Simulation summary

According to r²SCAN ΔSCF on r²SCAN+rVV10 geometries, a surface Ru atom (bonded to 9 Ru, and to O of the adsorbate; level with the adsorbate-free surface's top heavy atom; one of 2 alike) beside intact adsorbed CF3COOH on adsorbate-free Ru(0001) (areal coverage of 0.99 per square nanometer) (remark: its lab check passed, but had no case like this) has a Ru 3d5/2 binding energy (referenced to the Fermi level, calibrated to one measured line) of 279.80 eV, a Ru 3d5/2 relative binding energy (substrate line set to zero) of -0.19 eV, an initial-state component of the Ru 3d5/2 binding energy shift with respect to the substrate line of -0.14 eV and a final-state contribution to the Ru 3d5/2 core-level shift relative to the substrate peak of -0.05 eV.